When trigonal Ta4CrMo5C4N6 (space group P3m1) (far pair) is calculated with HSE06 (remark: doubtful: it includes the strain energy of another functional's geometry), the binding energy Eb of the defect pair (negative for attraction) is 0.207 eV.

We ran PBEsol on oxygen at the boron position in Cr23C6-type Fe23B6 (space group Fm-3m) (1 in 6) (remark: doubtful) and found that its density of states N(E) averaged over approximately EF ± 0.4 eV is 0.837 states/eV per atom.

We ran vdW-DF-cx on a (111) film of Hf2Co6B (about 9 Å thick (on the ordered crystal's own axes)) and found that its net spin moment is 0.36 μB/atom.

We ran MS0 on palladium at the germanium position in tetragonal Hf2Ge (space group I4/mcm) (12.5% Pd) (remark: doubtful: the cell isn't fully relaxed) and found that its density of states N(E) averaged over approximately EF ± 0.4 eV is 0.608 states/eV per atom.

When a (010)-oriented surface of monoclinic Rh4NiZn (space group C2/m) (3.9 Å film) is calculated with PBEsol, the E_surf is 2.79 J m-2.

We ran HSE06 on monoclinic TlInTiF6 (space group Cm) and found that its calculated minimum vertical band gap is 4.191 eV.

When triclinic CsSnS3 (space group P-1) is calculated with SevenNet-l3i5+D3(BJ) (machine-learned potential) (remark: doubtful: it relaxed to a cell whose proportions differ from the given one's by over 8%), the average volume per atom is 31.5 Å3/atom.

We ran HSE06 on a (11-20)-oriented surface of hexagonal Zr4InSiC2 (space group P-6m2) (6.6 Å film) (remark: doubtful: it includes the strain energy of another functional's geometry) and found that its E_surf is 2.02 J m-2.

We ran r²SCAN+SOC on zinc at the gallium position in tetragonal MgZrGa2 (space group P4/mmm) (1 in 16) and found that its energy of substitution is 0.17 eV.

We ran HSE06 on tetragonal Sc2PdCu2 (space group I4/mmm) (remark: doubtful: it includes the strain energy of another functional's geometry) and found that its E_form is -0.57 eV atom⁻¹.

We ran PBEsol on tetragonal Sc2GeO5 (space group I41/amd) and found that its elastic modulus C33 is 189.5 GPa, its elastic modulus C44 is 77.36 GPa, its ω_max(Γ) of the simulation cell is 859.8 1/cm, its Poisson's ratio (Voigt–Reuss–Hill average) is 0.291, its speed of sound (longitudinal, polycrystalline) is 8.274 km s⁻¹ and its polycrystalline shear wave velocity is 4.490 km s⁻¹.

We ran HSE12s on mercury at the silver position (site 1 of 2) in tetragonal Ag3BiSe4 (space group I-42m) (1 in 12) and found that its density of states N(E) averaged over approximately EF ± 0.4 eV is 0.208 states/eV per atom.